Computed values

Task: estimate the r²SCAN result for NbTa3Al4O16 (Immm, no. 71).
Answer: density 6.699 g/cm³, mean distance to the nearest neighbour 1.938 Å, lattice constant a 6.382 Å, lattice constant b 6.492 Å, lattice constant c 11.96 Å and mean distance from Nb to its 6 nearest neighbours 1.982 Å

Task: estimate the PBE+D3(BJ) result for NbSSe (Cm, no. 8).
Answer: density 5.641 g/cm³, mean distance to the nearest neighbour 2.500 Å, lattice constant a 24.96 Å, lattice constant b 3.369 Å, lattice constant c 5.826 Å and β of the conventional cell 101.4 °

Task: estimate the GGA-PBE result for In2AlBSb2As2 (Cmm2).
Answer: density 5.183 g/cm³, mean distance to the nearest neighbour 2.405 Å, mean distance from Al to its 4 nearest neighbours 2.616 Å and mean distance from B to its 4 nearest neighbours 2.279 Å

Task: estimate the GGA-PBE result for Y2Hf2Zr3Ti (Fmm2).
Answer: density 7.331 g/cm³, mean distance to the nearest neighbour 3.118 Å, lattice constant a 6.543 Å, lattice constant b 10.29 Å, lattice constant c 11.53 Å and mean distance from Zr to its 12 nearest neighbours 3.258 Å

Q: What does GGA-PBEsol give for GaAl3N4 (Pm-3m, no. 221)?
A: The density is 4.999 g/cm³, the mean distance to the nearest neighbour is 2.047 Å, the lattice constant a is 4.095 Å, the mean distance from Al to its 6 nearest neighbours is 2.047 Å and the mean distance from Ga to its 6 nearest neighbours is 2.047 Å.

Task: estimate the GGA-PBE result for Mg4Te3Se (P-43m, no. 215).
Answer: density 3.580 g/cm³, mean distance to the nearest neighbour 2.701 Å, lattice constant a 6.377 Å, mean distance from Te to its 4 nearest neighbours 2.804 Å and mean distance from Se to its 4 nearest neighbours 2.640 Å

Q: What does GGA-PBEsol give for Sn2Pb4Se4TeS (Amm2, no. 38)?
A: The density is 7.533 g/cm³, the mean distance to the nearest neighbour is 2.945 Å, the lattice constant a is 6.097 Å, the lattice constant b is 6.097 Å, the lattice constant c is 18.28 Å and the mean distance from Te to its 6 nearest neighbours is 3.089 Å.

Task: estimate the GGA-PBEsol result for WMn (Pm-3m, no. 221).
Answer: density 15.15 g/cm³, mean distance to the nearest neighbour 2.571 Å, mean distance from W to its 8 nearest neighbours 2.571 Å and mean distance from Mn to its 8 nearest neighbours 2.571 Å

Q: What does r²SCAN give for SnAgAuCu (F-43m, no. 216)?
A: The density is 11.50 g/cm³, the mean distance to the nearest neighbour is 2.838 Å, the mean distance from Cu to its 8 nearest neighbours is 2.838 Å and the mean distance from Au to its 8 nearest neighbours is 2.838 Å.

Q: What does GGA-PBEsol give for GaAl2In3N6 (Cm, no. 8)?
A: The density is 5.888 g/cm³, the mean distance to the nearest neighbour is 1.977 Å, the lattice constant a is 12.26 Å, the lattice constant b is 3.315 Å, the lattice constant c is 7.936 Å and the β of the conventional cell is 105.0 °.

Task: estimate the GGA-PBE result for Al6P3Sb2As (C2, no. 5).
Answer: density 3.287 g/cm³, mean distance to the nearest neighbour 2.463 Å, lattice constant a 12.93 Å, lattice constant b 5.770 Å, lattice constant c 8.185 Å and β of the conventional cell 108.6 °

Task: estimate the GGA-PBE result for GaSc3N4 (Pm-3m, no. 221).
Answer: density 4.820 g/cm³, mean distance to the nearest neighbour 2.239 Å, lattice constant a 4.478 Å, mean distance from Sc to its 6 nearest neighbours 2.239 Å and mean distance from Ga to its 6 nearest neighbours 2.239 Å

Q: What does DFT-LDA give for PbSn3Ge2Si2 (Fmm2, no. 42)?
A: The density is 5.774 g/cm³, the mean distance to the nearest neighbour is 2.540 Å, the lattice constant a is 8.389 Å, the lattice constant b is 8.569 Å, the lattice constant c is 12.24 Å and the mean distance from Sn to its 4 nearest neighbours is 2.684 Å.

Q: What does r²SCAN give for Zn5MgS3Te3 (P31m, no. 157)?
A: The density is 4.666 g/cm³, the mean distance to the nearest neighbour is 2.439 Å, the lattice constant a is 7.101 Å, the lattice constant c is 6.765 Å, the mean distance from Mg to its 4 nearest neighbours is 2.623 Å and the mean distance from Zn to its 4 nearest neighbours is 2.508 Å.

Q: What does GGA-PBE give for Co2Pr2I (P63/mmc, no. 194)?
A: The density is 7.121 g/cm³, the mean distance to the nearest neighbour is 2.800 Å, the lattice constant a is 4.024 Å, the lattice constant c is 17.52 Å and the mean distance from Co to its 3 nearest neighbours is 2.323 Å.

Task: estimate the GGA-PBEsol result for WNbVTaO8 (Imm2, no. 44).
Answer: density 8.059 g/cm³, mean distance to the nearest neighbour 1.947 Å, lattice constant a 6.686 Å, lattice constant b 6.775 Å, lattice constant c 5.792 Å and mean distance from Ta to its 6 nearest neighbours 2.039 Å

Q: What does GGA-PBE give for Cd4Te3Se (P63mc, no. 186)?
A: The density is 5.474 g/cm³, the mean distance to the nearest neighbour is 2.759 Å, the lattice constant a is 9.205 Å, the lattice constant c is 7.536 Å, the mean distance from Te to its 4 nearest neighbours is 2.861 Å and the mean distance from Se to its 4 nearest neighbours is 2.707 Å.

Task: estimate the r²SCAN result for InSc3N4 (Pm-3m, no. 221).
Answer: density 5.377 g/cm³, mean distance to the nearest neighbour 2.277 Å, lattice constant a 4.553 Å, mean distance from In to its 6 nearest neighbours 2.277 Å and mean distance from Sc to its 6 nearest neighbours 2.277 Å

Task: estimate the GGA-PBE result for Sc2InGaO6 (R3).
Answer: density 5.196 g/cm³, mean distance to the nearest neighbour 2.043 Å, lattice constant a 5.345 Å, lattice constant c 14.35 Å, mean distance from In to its 6 nearest neighbours 2.224 Å and mean distance from Ga to its 6 nearest neighbours 2.057 Å

Q: What does r²SCAN give for AlInY3N5 (Imm2, no. 44)?
A: The density is 6.026 g/cm³, the mean distance to the nearest neighbour is 2.287 Å, the lattice constant a is 3.317 Å, the lattice constant b is 4.780 Å, the lattice constant c is 16.63 Å and the mean distance from Y to its 6 nearest neighbours is 2.382 Å.

Q: What does GGA-PBE give for In3ZrN4 (Pm-3m, no. 221)?
A: The density is 7.747 g/cm³, the mean distance to the nearest neighbour is 2.362 Å, the lattice constant a is 4.724 Å, the mean distance from In to its 6 nearest neighbours is 2.362 Å and the mean distance from Zr to its 6 nearest neighbours is 2.362 Å.

Q: What does r²SCAN give for Cu8Cd3Mg (P-4m2, no. 115)?
A: The density is 8.424 g/cm³, the mean distance to the nearest neighbour is 2.605 Å, the lattice constant a is 4.958 Å, the lattice constant c is 6.975 Å, the mean distance from Mg to its 16 nearest neighbours is 2.927 Å and the mean distance from Cd to its 16 nearest neighbours is 2.937 Å.

Q: What does r²SCAN give for ZnMgAg (Cmcm, no. 63)?
A: The density is 6.149 g/cm³, the mean distance to the nearest neighbour is 2.617 Å, the lattice constant b is 8.755 Å, the lattice constant c is 7.739 Å, the mean distance from Zn to its 6 nearest neighbours is 2.603 Å and the mean distance from Mg to its 6 nearest neighbours is 2.761 Å.

Q: What does GGA-PBE give for ScNaCs2F6 (P4/mmm, no. 123)?
A: The density is 4.013 g/cm³, the mean distance to the nearest neighbour is 2.292 Å, the lattice constant a is 6.526 Å, the lattice constant c is 4.349 Å and the mean distance from Cs to its 12 nearest neighbours is 3.211 Å.

Task: estimate the r²SCAN result for AgNa3C2O6 (P-6m2, no. 187).
Answer: density 3.398 g/cm³, mean distance to the nearest neighbour 1.679 Å, lattice constant a 5.210 Å, lattice constant c 6.172 Å, mean distance from Na to its 6 nearest neighbours 2.410 Å and mean distance from Ag to its 6 nearest neighbours 2.614 Å

Q: What does GGA-PBE give for AlIn3N4 (Pmmm, no. 47)?
A: The density is 7.404 g/cm³, the mean distance to the nearest neighbour is 2.223 Å, the lattice constant a is 3.209 Å, the lattice constant b is 4.599 Å, the lattice constant c is 6.497 Å and the mean distance from In to its 6 nearest neighbours is 2.321 Å.

Q: What does GGA-PBE give for Al5GaP6 (Pmm2, no. 25)?
A: The density is 2.590 g/cm³, the mean distance to the nearest neighbour is 2.383 Å, the lattice constant a is 3.896 Å, the lattice constant b is 11.69 Å, the lattice constant c is 5.500 Å and the mean distance from P to its 4 nearest neighbours is 2.384 Å.

Task: estimate the GGA-PBEsol result for NbCr3Ta2C6 (Pmmm, no. 47).
Answer: density 9.458 g/cm³, mean distance to the nearest neighbour 2.141 Å, lattice constant a 3.055 Å, lattice constant b 4.282 Å, lattice constant c 9.165 Å and mean distance from Ta to its 6 nearest neighbours 2.153 Å

Task: estimate the PBE+D3(BJ) result for GaAl2In3Se6 (Cm, no. 8).
Answer: density 5.478 g/cm³, mean distance to the nearest neighbour 2.564 Å, lattice constant a 11.40 Å, lattice constant b 3.944 Å, lattice constant c 13.54 Å and β of the conventional cell 110.3 °

Q: What does GGA-PBE give for Ga2Al4SbPAs4 (C222)?
A: The density is 4.010 g/cm³, the mean distance to the nearest neighbour is 2.469 Å, the lattice constant a is 5.786 Å, the lattice constant b is 17.31 Å, the lattice constant c is 5.786 Å and the mean distance from P to its 4 nearest neighbours is 2.411 Å.

Experimentally, Ga2CdSe4 (defect chalcopyrite, I-4) has a density of 5.32 g/cm³.
Q: What does GGA-PBEsol give for Ga2CdSe4 (P-42m, no. 111)?
A: The density is 5.319 g/cm³, the mean distance to the nearest neighbour is 2.462 Å, the lattice constant a is 5.479 Å, the lattice constant c is 5.905 Å and the mean distance from Ga to its 4 nearest neighbours is 2.437 Å.

Task: estimate the GGA-PBE result for Co12MgLiP8 (P-6m2, no. 187).
Answer: density 6.591 g/cm³, mean distance to the nearest neighbour 2.268 Å, lattice constant a 6.549 Å, lattice constant c 6.689 Å, mean distance from Mg to its 12 nearest neighbours 2.752 Å and mean distance from Li to its 12 nearest neighbours 2.749 Å